DFT results

spin-polarised G0W0 from HSE06 (with r²SCAN+U's spin-orbit coupling added) run on LiCuO2 (space group Fd-3m, cubic), start: HSE06 finished: QP band gap E_g (G0W0/HSE06, with SOC) = 2.65 eV, energy separation between spin-up and spin-down conduction band minima from one-shot GW on HSE06 with spin-orbit interaction = 4.15 eV, onset of unoccupied d states measured from E_C (G0W0+SOC, HSE06 starting point) = 0.00 eV
spin-polarised G0W0 from HSE06 (with r²SCAN+U's spin-orbit coupling added) run on Ag2Co(SO4)F3 (space group P1), start: HSE06 finished: QP band gap E_g (G0W0/HSE06, with SOC) = 3.39 eV, energy separation between spin-up and spin-down conduction band minima from one-shot GW on HSE06 with spin-orbit interaction = 0.00 eV, onset of unoccupied d states measured from E_C (G0W0+SOC, HSE06 starting point) = 0.00 eV
spin-polarised G0W0 from HSE06 (with r²SCAN+U's spin-orbit coupling added) run on FeVO3 (space group R32, rhombohedral), start: HSE06 finished: QP band gap E_g (G0W0/HSE06, with SOC) = 1.42 eV, energy separation between spin-up and spin-down conduction band minima from one-shot GW on HSE06 with spin-orbit interaction = 1.68 eV, onset of unoccupied d states measured from E_C (G0W0+SOC, HSE06 starting point) = 0.00 eV
spin-polarised G0W0 from HSE06 (with r²SCAN+U's spin-orbit coupling added) run on ZnFeO2 (space group Fdd2, orthorhombic), start: HSE06 finished: QP band gap E_g (G0W0/HSE06, with SOC) = 1.29 eV, energy separation between spin-up and spin-down conduction band minima from one-shot GW on HSE06 with spin-orbit interaction = 0.00 eV, onset of unoccupied d states measured from E_C (G0W0+SOC, HSE06 starting point) = 2.97 eV
spin-polarised G0W0 from HSE06 (with r²SCAN+U's spin-orbit coupling added) run on Cu2ZnO4 (space group Fd-3m, cubic), start: HSE06 finished: QP band gap E_g (G0W0/HSE06, with SOC) = 2.26 eV, energy separation between spin-up and spin-down conduction band minima from one-shot GW on HSE06 with spin-orbit interaction = 2.82 eV, onset of unoccupied d states measured from E_C (G0W0+SOC, HSE06 starting point) = 0.00 eV
spin-polarised G0W0 from HSE06 (with PBEsol+U's spin-orbit coupling added) run on La2CuFeO6 (space group R-3, rhombohedral), start: HSE06 finished: QP band gap E_g (G0W0/HSE06, with SOC) = 1.85 eV, energy separation between spin-up and spin-down conduction band minima from one-shot GW on HSE06 with spin-orbit interaction = 1.70 eV, onset of unoccupied d states measured from E_C (G0W0+SOC, HSE06 starting point) = 0.00 eV